1. Ti on Ta's site in a stack of amorphous Ta2O5 between TiN(001) electrodes with 5.2 more O per nm², 2.6 Å from the electrode's outer plane at interface 1, at a site bonded to 1 N + 6 O, 8.6×10¹³ per cm²: DFT-HSE06 (remark: one site in one model) number of Bader electrons that the electrode gains from the defect -0.35, Bader charge of the Ti atom 2.40 e
2. Ge_Hf defect in a Mo(110)/monoclinic HfO2(010)/Mo(110) capacitor (O excess of 5.6 nm⁻²), 2.8 Å from the electrode's outer plane at interface 1, at a site bonded to 7 O, 9.4×10¹³ per cm²: DFT-HSE06 (remark: one site in one model; includes another atom's leaving its site) number of Bader electrons that the electrode gains from the defect -0.91, Bader charge of the Ge atom 1.42 e
3. H on O's site in a stack of amorphous ZrO2 between TiN(001) electrodes with 5.2 more O per nm², 1.9 Å from the electrode's outer plane at interface 1, at a site bonded to 1 Ti + 2 Zr, 8.6×10¹³ per cm²: LAK (remark: one site in one model) number of Bader electrons that the electrode gains from the defect 0.37, Bader charge of the H atom -0.64 e